Computed values

r2SCAN predicts that hydrogen-occupied oxygen vacancy (one H) in amorphous InGaZnO4 (defect charge +1, Ga–H bond of 1.57 Å, H to nearest O 2.62 Å) (remark: a learned potential made the glass; this method's wavenumbers just missed their lab check) has a frequency of the highest harmonic H mode of 1831 1/cm and a Bader charge of H of -0.41 e.